r2SCAN meta-GGA predicts that Lu7Y8VO16(O2)8 (space group Cm) (remark: the magnetic order is undecided) has a maximum atomic magnetic moment μ_max of 1.60 Bohr magnetons, a saturation magnetization of 0.04 T and an energy of the lowest non-ferromagnetic order relative to the ferromagnetic state of 0.0 meV per magnetic atom.